{"compound": "hydrogen-free a-SiOC containing 9 at.% carbon (Si42C10O64 cell)", "system": "one HF molecule", "method": "PBE0-D3(BJ) on r2SCAN+rVV10 geometries", "remark": "not checked against measurements; the glass is a bond-switching model; for the intact gas, which may also react with the glass; in some cells a lower path may be missing, or one of the path's saddles is unconfirmed, so the barrier may be too low", "median E_a for permeation (highest transition state on the easiest route through the glass vs. the free gas, n = 5 cells) [eV]": -0.09, "migration barrier from the lowest-energy site to the highest saddle point on the most favorable path through the glass, median across 5 simulation cells [eV]": 0.36}
{"compound": "hybrid organosilica glass (SiCOH) with CH2 substituted for one in four bridging oxygens (simulation cell Si32C16O48H32)", "system": "one NH3 molecule, at one cell's bottleneck, centred 1.67 Å from the nearest atom of the undisturbed glass, closest contact H to O 2.08 Å", "method": "r2SCAN+rVV10", "remark": "not checked against measurements; the glass is a bond-switching model", "permeation barrier (highest point on the lowest-barrier path through the glass, relative to the free gas) [eV]": 0.02, "migration barrier from the lowest-energy site to the highest saddle point on the most favorable path through the glass [eV]": 0.46, "ZPVE contribution to the permeation energy barrier [eV]": 0.08}
{"compound": "normal-density amorphous SiO2 generated by bond switching", "system": "one Ne atom, at one cell's bottleneck, in a ring of 8 Si and 8 O atoms, centred 2.15 Å from the nearest atom of the undisturbed glass, closest contact Ne to O 2.43 Å", "method": "r2SCAN+rVV10", "remark": "this method missed its lab check on average over such films; the glass is a bond-switching model", "permeation barrier (highest point on the lowest-barrier path through the glass, relative to the free gas) [eV]": 0.38, "migration barrier from the lowest-energy site to the highest saddle point on the most favorable path through the glass [eV]": 0.54, "ZPVE contribution to the permeation energy barrier [eV]": 0.02}
{"compound": "non-crystalline Si4O5N2", "system": "one HF molecule, at one cell's bottleneck, in a ring of 6 Si, 1 N and 5 O atoms, centred 2.11 Å from the nearest atom of the undisturbed glass, closest contact H to O 1.55 Å", "method": "rev-vdW-DF2 on r2SCAN+rVV10 geometries", "remark": "not checked against measurements; a learned potential made the glass; for the intact gas, which may also react with the glass", "permeation barrier (highest point on the lowest-barrier path through the glass, relative to the free gas) [eV]": 0.58, "migration barrier from the lowest-energy site to the highest saddle point on the most favorable path through the glass [eV]": 1.09}
{"compound": "hydrogenated amorphous SiCN with 39 atomic percent hydrogen (simulated as Si36N22C28H54)", "system": "one HF molecule, at one cell's bottleneck, centred 2.02 Å from the nearest atom of the undisturbed glass, closest contact H to H 1.86 Å", "method": "rev-vdW-DF2 on r2SCAN+rVV10 geometries", "remark": "not checked against measurements; the glass is a bond-switching model; for the intact gas, which may also react with the glass; a lower path may be missing", "permeation barrier (highest point on the lowest-barrier path through the glass, relative to the free gas) [eV]": -0.11, "migration barrier from the lowest-energy site to the highest saddle point on the most favorable path through the glass [eV]": 0.56}
{"compound": "amorphous SiOCN with 11% H (modelled as Si40O40N18C10H14)", "system": "one HCl molecule, at one cell's bottleneck, in a ring of 8 Si, 1 C, 2 N and 5 O atoms, centred 2.19 Å from the nearest atom of the undisturbed glass, closest contact H to H 2.09 Å", "method": "r2SCAN on r2SCAN+rVV10 geometries", "remark": "not checked against measurements; the glass is a bond-switching model; for the intact gas, which may also react with the glass", "permeation barrier (highest point on the lowest-barrier path through the glass, relative to the free gas) [eV]": 0.74, "migration barrier from the lowest-energy site to the highest saddle point on the most favorable path through the glass [eV]": 0.98}
{"compound": "organosilicate glass (SiCOH) with CH3/Si = 1 (Si22C22O33H66 model)", "system": "one Ne atom, at one cell's bottleneck, centred 1.56 Å from the nearest atom of the undisturbed glass, closest contact Ne to H 2.48 Å", "method": "rev-vdW-DF2 on r2SCAN+rVV10 geometries", "remark": "not checked against measurements; the glass is a bond-switching model", "permeation barrier (highest point on the lowest-barrier path through the glass, relative to the free gas) [eV]": 0.10, "migration barrier from the lowest-energy site to the highest saddle point on the most favorable path through the glass [eV]": 0.19}
{"compound": "p-OSG (SiCOH) with 2 CH3 per 3 Si (cell composition Si27C18O45H54)", "system": "one Ar atom, at one cell's bottleneck, centred 3.16 Å from the nearest atom of the undisturbed glass, closest contact Ar to H 3.19 Å", "method": "r2SCAN on r2SCAN+rVV10 geometries", "remark": "not checked against measurements; the glass is a bond-switching model; the top is approximate, as no saddle converged", "permeation barrier (highest point on the lowest-barrier path through the glass, relative to the free gas) [eV]": -0.03, "migration barrier from the lowest-energy site to the highest saddle point on the most favorable path through the glass [eV]": 0.03}
{"compound": "borophosphosilicate glass with a 3:2:14 molar ratio of boron to phosphorus to silicon (model composition Si28B6P4O75)", "system": "one H2 molecule", "method": "rev-vdW-DF2 on r2SCAN+rVV10 geometries", "remark": "not checked against measurements; the glass is a bond-switching model; in some cells one of the path's saddles is unconfirmed, so the barrier may be too low", "median E_a for permeation (highest transition state on the easiest route through the glass vs. the free gas, n = 5 cells) [eV]": 0.31, "migration barrier from the lowest-energy site to the highest saddle point on the most favorable path through the glass, median across 5 simulation cells [eV]": 0.45}
{"compound": "hydrogenated amorphous silicon nitride (SiN:H) with 20% H (modelled as Si44N62H26)", "system": "one NO molecule, at one cell's bottleneck, centred 0.99 Å from the nearest atom of the undisturbed glass, closest contact N to Si 1.99 Å", "method": "r2SCAN on r2SCAN+rVV10 geometries", "remark": "not checked against measurements; the glass is a bond-switching model; the search can miss sites where the gas takes an electron or reacts; for the intact gas, which may also react with the glass; the gas reacts beyond the saddle; the gas is partly an ion, which semilocal DFT favours; some of the gas's spin passes to the glass", "permeation barrier (highest point on the lowest-barrier path through the glass, relative to the free gas) [eV]": 4.15, "migration barrier from the lowest-energy site to the highest saddle point on the most favorable path through the glass [eV]": 3.92}
{"compound": "sp²-bonded amorphous BN", "system": "one He atom", "method": "rev-vdW-DF2 on r2SCAN+rVV10 geometries", "remark": "not checked against measurements; the glass is a bond-switching model", "median E_a for permeation (highest transition state on the easiest route through the glass vs. the free gas, n = 5 cells) [eV]": 0.92, "migration barrier from the lowest-energy site to the highest saddle point on the most favorable path through the glass, median across 5 simulation cells [eV]": 0.99}
{"compound": "amorphous SiO2 with one OH group to six Si (modelled as Si36O75H6)", "system": "one N2 molecule, at one cell's bottleneck, in a ring of 7 Si and 7 O atoms, centred 2.01 Å from the nearest atom of the undisturbed glass, closest contact N to O 2.50 Å", "method": "r2SCAN on r2SCAN+rVV10 geometries", "remark": "not checked against measurements; the glass is a bond-switching model", "permeation barrier (highest point on the lowest-barrier path through the glass, relative to the free gas) [eV]": 1.37, "migration barrier from the lowest-energy site to the highest saddle point on the most favorable path through the glass [eV]": 1.39}
{"compound": "non-crystalline ZrO2", "system": "one Ne atom, at one cell's bottleneck, centred 1.49 Å from the nearest atom of the undisturbed glass, closest contact Ne to O 2.19 Å", "method": "PBE0-D3(BJ) on r2SCAN+rVV10 geometries", "remark": "not checked against measurements; a learned potential made the glass; bonds of the glass change", "permeation barrier (highest point on the lowest-barrier path through the glass, relative to the free gas) [eV]": 3.33, "migration barrier from the lowest-energy site to the highest saddle point on the most favorable path through the glass [eV]": 2.94}
{"compound": "amorphous SiOₓ with x = 1.75 (modelled as Si40O70)", "system": "one H2O molecule, at one cell's bottleneck, in a ring of 8 Si and 7 O atoms, centred 2.43 Å from the nearest atom of the undisturbed glass, closest contact H to O 1.85 Å", "method": "PBE0-D3(BJ) on r2SCAN+rVV10 geometries", "remark": "not checked against measurements; the glass is a bond-switching model", "permeation barrier (highest point on the lowest-barrier path through the glass, relative to the free gas) [eV]": 0.02, "migration barrier from the lowest-energy site to the highest saddle point on the most favorable path through the glass [eV]": 0.55}
{"compound": "Si30C10O55H30 supercell representing OSG (SiCOH) with 1 terminal methyl per 3 Si", "system": "one triplet O2 molecule, at one cell's bottleneck, centred 1.77 Å from the nearest atom of the undisturbed glass, closest contact O to H 2.37 Å", "method": "PBE0-D3(BJ) on r2SCAN+rVV10 geometries", "remark": "not checked against measurements; the glass is a bond-switching model; the search can miss sites where the gas takes an electron or reacts", "permeation barrier (highest point on the lowest-barrier path through the glass, relative to the free gas) [eV]": 0.34, "migration barrier from the lowest-energy site to the highest saddle point on the most favorable path through the glass [eV]": 0.51}
{"compound": "non-crystalline Al2O3", "system": "one Ne atom, at one cell's bottleneck, in a ring of 5 Al and 5 O atoms, centred 1.81 Å from the nearest atom of the undisturbed glass, closest contact Ne to O 2.13 Å", "method": "rev-vdW-DF2 on r2SCAN+rVV10 geometries", "remark": "not checked against measurements; a learned potential made the glass; bonds of the glass change", "permeation barrier (highest point on the lowest-barrier path through the glass, relative to the free gas) [eV]": 3.03, "migration barrier from the lowest-energy site to the highest saddle point on the most favorable path through the glass [eV]": 2.43}
{"compound": "non-crystalline MgSiO3", "system": "one H2 molecule, at one cell's bottleneck, in a ring of 1 Mg, 4 Si and 5 O atoms, centred 1.74 Å from the nearest atom of the undisturbed glass, closest contact H to O 2.10 Å", "method": "PBE0-D3(BJ) on r2SCAN+rVV10 geometries", "remark": "not checked against measurements; a learned potential made the glass", "permeation barrier (highest point on the lowest-barrier path through the glass, relative to the free gas) [eV]": 1.26, "migration barrier from the lowest-energy site to the highest saddle point on the most favorable path through the glass [eV]": 1.42}
{"compound": "amorphous Ga2O3", "system": "one He atom, at one cell's bottleneck, in a ring of 5 Ga and 5 O atoms, centred 1.7 Å from the nearest atom of the undisturbed glass, closest contact He to O 1.98 Å", "method": "r2SCAN+rVV10", "remark": "not checked against measurements; a learned potential made the glass", "permeation barrier (highest point on the lowest-barrier path through the glass, relative to the free gas) [eV]": 1.19, "migration barrier from the lowest-energy site to the highest saddle point on the most favorable path through the glass [eV]": 1.00, "ZPVE contribution to the permeation energy barrier [eV]": 0.08}
{"compound": "amorphous SiC:H with a hydrogen content of 42 at.% (simulation cell Si40C44H60)", "system": "one NO molecule, at one cell's bottleneck, in a ring of 9 Si and 9 C atoms, centred 1.84 Å from the nearest atom of the undisturbed glass, closest contact N to H 1.84 Å", "method": "rev-vdW-DF2 on r2SCAN+rVV10 geometries", "remark": "not checked against measurements; the glass is a bond-switching model; the search can miss sites where the gas takes an electron or reacts; for the intact gas, which may also react with the glass", "permeation barrier (highest point on the lowest-barrier path through the glass, relative to the free gas) [eV]": 1.38, "migration barrier from the lowest-energy site to the highest saddle point on the most favorable path through the glass [eV]": 1.76}
{"compound": "non-crystalline Si2N2O", "system": "one H2O molecule, at one cell's bottleneck, in a ring of 7 Si, 5 N and 2 O atoms, centred 1.89 Å from the nearest atom of the undisturbed glass, closest contact H to O 1.29 Å", "method": "PBE0-D3(BJ) on r2SCAN+rVV10 geometries", "remark": "not checked against measurements; a learned potential made the glass; for the intact gas, which may also react with the glass", "permeation barrier (highest point on the lowest-barrier path through the glass, relative to the free gas) [eV]": 2.82, "migration barrier from the lowest-energy site to the highest saddle point on the most favorable path through the glass [eV]": 3.52}
{"compound": "non-crystalline Nb2O5", "system": "one Ne atom, at one cell's bottleneck, in a ring of 7 Nb and 7 O atoms, centred 1.17 Å from the nearest atom of the undisturbed glass, closest contact Ne to O 2.35 Å", "method": "rev-vdW-DF2 on r2SCAN+rVV10 geometries", "remark": "not checked against measurements; a learned potential made the glass; bonds of the glass change; the top is approximate, as no saddle converged", "permeation barrier (highest point on the lowest-barrier path through the glass, relative to the free gas) [eV]": 0.95, "migration barrier from the lowest-energy site to the highest saddle point on the most favorable path through the glass [eV]": 1.05}
{"compound": "phosphosilicate glass with one P to eight Si (modelled as Si32P4O74)", "system": "one Cl2 molecule, at one cell's bottleneck, centred 1.71 Å from the nearest atom of the undisturbed glass, closest contact Cl to O 2.73 Å", "method": "rev-vdW-DF2 on r2SCAN+rVV10 geometries", "remark": "not checked against measurements; the glass is a bond-switching model; the gas only turns or shifts at the saddle", "permeation barrier (highest point on the lowest-barrier path through the glass, relative to the free gas) [eV]": 1.87, "migration barrier from the lowest-energy site to the highest saddle point on the most favorable path through the glass [eV]": 2.43}
{"compound": "SiOₓ glass (x = 1.5, simulated as Si44O66)", "system": "one H2O molecule, at one cell's bottleneck, in a ring of 6 Si and 6 O atoms, centred 2.13 Å from the nearest atom of the undisturbed glass, closest contact H to O 1.79 Å", "method": "r2SCAN on r2SCAN+rVV10 geometries", "remark": "not checked against measurements; the glass is a bond-switching model", "permeation barrier (highest point on the lowest-barrier path through the glass, relative to the free gas) [eV]": 0.86, "migration barrier from the lowest-energy site to the highest saddle point on the most favorable path through the glass [eV]": 1.32}
{"compound": "amorphous SiBCN with 8% H (modelled as Si28B24N54C8H10)", "system": "one H2O molecule, at one cell's bottleneck, centred 2.17 Å from the nearest atom of the undisturbed glass, closest contact O to H 2.06 Å", "method": "rev-vdW-DF2 on r2SCAN+rVV10 geometries", "remark": "not checked against measurements; the glass is a bond-switching model; for the intact gas, which may also react with the glass; what the saddle joins is unconfirmed; the barrier is only a lower bound for its path", "permeation barrier (highest point on the lowest-barrier path through the glass, relative to the free gas) [eV]": 0.44, "migration barrier from the lowest-energy site to the highest saddle point on the most favorable path through the glass [eV]": 1.49}